crystal; case; functional; result
vacancy-compensated Tb-doped ZrO2 (monoclinic, P21/c) with 6.25% Tb on cation sites and 1.56% vacancies on O sites; stress-free, one quasi-random Zr30Tb2O63 cell; r²SCAN+rVV10; "monoclinic angle 99.1 °; unit-cell volume per cation site 35.59 Å3"
monoclinic (P21/c) ZrO2 with N on 3.12% of the anion sites and H on 3.12% of the anion sites; stress-free, Zr32O60N2H2 cell; r²SCAN+rVV10; "monoclinic angle 99.5 °; unit-cell volume per cation site 35.15 Å3"
HfO2:La,Ta (12.5 and 12.5 cat%, respectively) in the monoclinic P21/c phase; stress-free, one quasi-random Hf24La4Ta4O64 cell; r²SCAN+rVV10; "monoclinic angle 98.5 °; unit-cell volume per cation site 35.24 Å3"
monoclinic ZrO2 (space group P21/c) with silicon at a cation fraction of 12.5% filling one adjacent cation plane after another, the planes being normal to the polar phase's a axis; stress-free, Zr28Si4O64 cell; r²SCAN+rVV10; "monoclinic angle 99.4 °; unit-cell volume per cation site 34.37 Å3"
HfO2:La,Ta (6.25 and 6.25 cat%, respectively) in the monoclinic P21/c phase; stress-free, one quasi-random Hf28La2Ta2O64 cell; r²SCAN+rVV10; "monoclinic angle 98.8 °; unit-cell volume per cation site 34.86 Å3"
monoclinic ZrO2, space group P21/c; clamped to the polar phase's (011) plane at -1% biaxial strain, in its own lowest orientation; r²SCAN+rVV10; "monoclinic angle 95.4 °; unit-cell volume per cation site 36.07 Å3; average biaxial film stress σf (compressive negative) 7.1 GPa"
m-phase Hf0.5Zr0.5O2 (P21/c) with a cerium content of 12.5% of all cations; stress-free, one quasi-random Hf14Zr14Ce4O64 cell; r²SCAN+rVV10; "monoclinic angle 99.0 °; unit-cell volume per cation site 35.71 Å3"
m-phase HfO2 (P21/c), Si dopant at 3.12% of cation sites, non-charge-compensated O vacancies at 3.12% of O sites; stress-free, one quasi-random Hf31SiO62 cell; r²SCAN+rVV10; "monoclinic angle 99.6 °; unit-cell volume per cation site 34.25 Å3"
monoclinic (P21/c) HfO2 with Y on 6.25% of the cation sites and Nb on 6.25% of the cation sites; stress-free, one quasi-random Hf28Y2Nb2O64 cell; r²SCAN+rVV10; "monoclinic angle 99.2 °; unit-cell volume per cation site 34.44 Å3"
ZrO2:Gd,Ce (P21/c monoclinic), Gd on 6.25% and Ce on 3.12% of cation sites, compensating vacancies on 1.56% of O sites; stress-free, one quasi-random Zr29Gd2CeO63 cell; r²SCAN+rVV10; "monoclinic angle 98.6 °; unit-cell volume per cation site 35.58 Å3"
monoclinic (P21/c) ZrO2 with Bi on 6.25% of the cation sites and compensating vacancies on 1.56% of the O sites; stress-free, one quasi-random Zr30Bi2O63 cell; r²SCAN+rVV10; "monoclinic angle 98.7 °; unit-cell volume per cation site 35.41 Å3"
monoclinic (P21/c) ZrO2 with Nd on 6.25% of the cation sites and compensating vacancies on 1.56% of the O sites; clamped to the polar phase's (001) plane at +2% biaxial strain, in its own lowest orientation, one quasi-random Zr30Nd2O63 cell; r²SCAN+rVV10; "monoclinic angle 99.2 °; unit-cell volume per cation site 35.81 Å3; average biaxial film stress σf (compressive negative) -0.1 GPa"
HfO2:Sc,Ta (12.5 and 12.5 cat%, respectively) in the monoclinic P21/c phase; stress-free, one quasi-random Hf24Sc4Ta4O64 cell; r²SCAN+rVV10; "monoclinic angle 99.3 °; unit-cell volume per cation site 33.80 Å3"
Hf0.5Zr0.5O2:Sc,Ta (3.12 and 3.12 cat%, respectively) in the monoclinic P21/c phase; stress-free, one quasi-random Hf15Zr15ScTaO64 cell; r²SCAN+rVV10; "monoclinic angle 99.2 °; unit-cell volume per cation site 34.50 Å3"
m-phase HfO2 (P21/c) with a cerium content of 3.12% of all cations; stress-free, one quasi-random Hf31CeO64 cell; r²SCAN+rVV10; "monoclinic angle 99.2 °; unit-cell volume per cation site 34.51 Å3"
Hf0.5Zr0.5O2:Y,Ga (P21/c monoclinic), Y on 6.25% and Ga on 6.25% of cation sites, compensating vacancies on 3.12% of O sites; stress-free, one quasi-random Hf14Zr14Y2Ga2O62 cell; r²SCAN+rVV10; "monoclinic angle 98.9 °; unit-cell volume per cation site 34.76 Å3"
monoclinic (P21/c) Hf0.5Zr0.5O2 with Gd on 6.25% of the cation sites, Si on 3.12% of the cation sites and compensating vacancies on 1.56% of the O sites; stress-free, one quasi-random Zr15Hf14Gd2SiO63 cell; r²SCAN+rVV10; "monoclinic angle 99.4 °; unit-cell volume per cation site 35.21 Å3"
vacancy-compensated Ca-doped Hf0.5Zr0.5O2 (monoclinic, P21/c) with 6.25% Ca on cation sites and 3.12% vacancies on O sites; stress-free, one quasi-random Hf15Zr15Ca2O62 cell; r²SCAN+rVV10; "monoclinic angle 99.2 °; unit-cell volume per cation site 34.97 Å3"
monoclinic (P21/c) HfO2 with Ni on 9.38% of the cation sites and compensating vacancies on 4.69% of the O sites; stress-free, one quasi-random Hf29Ni3O61 cell; r²SCAN+rVV10; "monoclinic angle 99.1 °; unit-cell volume per cation site 34.14 Å3; total magnetic moment of the cell (spin only, ferromagnetic initialization) 6 Bohr magnetons"
monoclinic (P21/c) Hf0.5Zr0.5O2 with Ge on 9.38% of the cation sites; stress-free, one quasi-random Zr15Hf14Ge3O64 cell; r²SCAN+rVV10; "monoclinic angle 98.4 °; unit-cell volume per cation site 34.41 Å3"
P-doped m-HfO2 (space group P21/c), 12.5% P and 3.12% charge-compensating vacancies on the cation sites; stress-free, one quasi-random Hf27P4O64 cell; r²SCAN+rVV10; "monoclinic angle 97.7 °; unit-cell volume per cation site 34.33 Å3"
vacancy-compensated Sr-doped HfO2 (monoclinic, P21/c) with 3.12% Sr on cation sites and 1.56% vacancies on O sites; clamped to the polar phase's (001) plane at -3% biaxial strain, in its own lowest orientation, one quasi-random Hf31SrO63 cell; r²SCAN+rVV10; "monoclinic angle 97.5 °; unit-cell volume per cation site 33.08 Å3; average biaxial film stress σf (compressive negative) -14.2 GPa"
vacancy-compensated Al-doped Hf0.75Zr0.25O2 (monoclinic, P21/c) with 12.5% Al on cation sites and 3.12% vacancies on O sites; stress-free, one quasi-random Hf21Zr7Al4O62 cell; r²SCAN+rVV10; "monoclinic angle 98.7 °; unit-cell volume per cation site 33.97 Å3"
monoclinic (P21/c) Hf0.5Zr0.5O2 with Cd on 6.25% of the cation sites and compensating vacancies on 3.12% of the O sites; stress-free, one quasi-random Hf15Zr15Cd2O62 cell; r²SCAN+rVV10; "monoclinic angle 99.3 °; unit-cell volume per cation site 34.86 Å3"